Computed values

| crystal | space group | system | theory | remark | result |
|---|---|---|---|---|---|
| SnTiScN | P-3m1, #164 | neutral Sn-on-Ti antisite defect, 32 atoms per supercell | DFT-HSE06 | - | density of states N(E) averaged over approximately EF ± 0.4 eV 0.352 states/eV per atom |
| 2H-vanadium disulfide | - | 2D sheet, 4-layer-thick film | DFT (LDA) | - | density of states N(E) averaged over approximately EF ± 0.2 eV 1.007 states/eV per atom; highest spin moment of any atom 0.002 μ_B |
| ordered HfS0.8Se1.2 | P-1, #2 | As dopant on a S site (site 2 of 2), site fraction 1/8 | r²SCAN+D3(BJ) | - | lattice parameter a 3.700 Å; b-axis lattice constant 7.056 Å; c 14.18 Å; mean dopant-site bond length (CN = 3) 2.634 Å; change in average atomic volume -0.770 % |
| VWFe2 | P4/mmm | - | DFT-PBEsol | - | lattice parameter a 2.742 Å; c 6.382 Å; volumetric mass density 11.99 g/cm^3; average distance from each atom to its closest neighbor 2.446 Å; shortest interatomic distance 2.376 Å |
| AlCuNiTi | F-43m, #216 | (110) facet, 8.3-Å-thick slab | DFT-HSE06 | - | density of states N(E) averaged over approximately EF ± 0.2 eV 0.358 states/eV per atom |
| Ir2Zn2Ga | P4/mbm | In substituting for Zn, 1 in 12 | DFT-r2SCAN | - | density of states N(E) averaged over approximately EF ± 0.4 eV 0.283 states/eV per atom |
| In2GaSe2S | P3m1 | neutral In vacancy (next to 1 Ga and 3 S), 36-atom cell | rVV10 | doubtful: the moment doesn't fit the electron count, so bands are partly filled on this k-mesh | computed largest energy gap near the Fermi level 0.256 eV; computed energy gap between occupied and unoccupied states 0.000 eV |
| SnPtCa | P31m, #157 | - | DFT-PBEsol | - | density of states N(E) averaged over approximately EF ± 0.4 eV 0.482 states/eV per atom |
| ordered K2CuAs0.5Sb0.5 | Amm2, #38 | neutral As-on-Cu antisite defect, 32-atom supercell, elemental reference states | SOGGA | doubtful: it includes the strain energy of another functional's geometry | ΔEf 0.01 eV |
| Hf3Se2Te4 | P3m1, #156 | neutral Hf vacancy (site 2 of 3), 36 atoms per supercell | r²SCAN+D3(BJ) | - | average displacement of first-nearest-neighbor atoms away from the defect site -0.007 Å; maximum atomic displacement in the host lattice 0.102 Å |
| corundum-type Ti2O3 | R-3c | Ge substituting for Ti, 1 in 16 | v2-sregTM | - | density of states N(E) averaged over approximately EF ± 0.4 eV 0.466 states/eV per atom |
| In2IrBa | R3m, #160 | (11-20) facet, 4.7-Å-thick slab | DFT-PBEsol | - | density of states N(E) averaged over approximately EF ± 0.2 eV 0.744 states/eV per atom |
| ScNaK2F6 | I4/m, #87 | (100) facet, 8.9-Å-thick slab | DFT (LDA) | - | computed E_gap 4.71 eV |
| AuCo2Si4 | R-3m, #166 | Cd dopant on an Au site, site fraction 1/4 | DFT-r2SCAN | - | density of states N(E) averaged over approximately EF ± 0.4 eV 0.352 states/eV per atom |
| Ni6ScP4 | P-6m2, #187 | neutral P vacancy (6-fold site), 33 atoms per supercell | DFT-r2SCAN | - | density of states N(E) averaged over approximately EF ± 0.4 eV 0.508 states/eV per atom |
| Ga2In2BAs5 | Cm, #8 | neutral interstitial In, 50-atom supercell, elemental reference states | DFT (LDA) | doubtful: it includes the strain energy of another functional's geometry | ΔEf 1.20 eV |